First-principles data

Within PBEsol, orthorhombic ordered In0.75Ga0.25P [#25] is found to have a lowest optical phonon frequency at Γ (imaginary shown as negative) of 61.38 1/cm, a κl,avg (300 K) of 36.74 W/(m·K) and an orientation-averaged phonon thermal conductivity at 300 K for isotopically pure material of 37.30 W/(m·K).
Within HSE06, orthorhombic Al2BiLaO6 [#44] (uniaxial strain ∥ [100]: +3%, transverse dimensions constant) is found to have a lowest optical phonon frequency at Γ (imaginary shown as negative) of 34.30 1/cm.
Within PBEsol, tetragonal AlCu4InSc6 [#139] is found to have a lowest optical phonon frequency at Γ (imaginary shown as negative) of 34.77 1/cm.
trigonal Cl6LiRbSn [#149] (+1.6% equibiaxial strain in (0001)) was studied in PBEsol, where its lowest optical phonon frequency at Γ (imaginary shown as negative) equals 41.58 1/cm.
monoclinic Ga2La2Se3Te [#6] was studied in r2SCAN, where its lowest optical phonon frequency at Γ (imaginary shown as negative) equals 69.91 1/cm.
tetragonal C2CuNa [#123] (uniaxial strain ∥ [100]: +1%, transverse dimensions constant) was studied in r2SCAN, where its lowest optical phonon frequency at Γ (imaginary shown as negative) equals 98.21 1/cm.
Within SevenNet-l3i5+D3(BJ) (machine-learned potential), tetragonal Ba2Cl2FH [#115] (fixed Sr2HFCl2 cell) is found to have a lowest optical phonon frequency at Γ (imaginary shown as negative) of 75.01 1/cm.
Within PBEsol, hexagonal LuZn6Zr [#187] is found to have a lowest optical phonon frequency at Γ (imaginary shown as negative) of 39.68 1/cm.
Within N12, trigonal CaGa2Ni2Sc [#164] is found to have a lowest optical phonon frequency at Γ (imaginary shown as negative) of 94.24 1/cm.
Within PBEsol, monoclinic BaBi2In4 [#12] is found to have a lowest optical phonon frequency at Γ (imaginary shown as negative) of 30.55 1/cm.
tetragonal Al2AsIn2Sb3 [#115] was studied in rev-vdW-DF2, where its lowest optical phonon frequency at Γ (imaginary shown as negative) equals 43.60 1/cm.
Sn3Ge8Si [P3m1] was studied in PET-MAD-S 1.6 (machine-learned potential), where its lowest optical phonon frequency at Γ (imaginary shown as negative) equals 32.03 1/cm.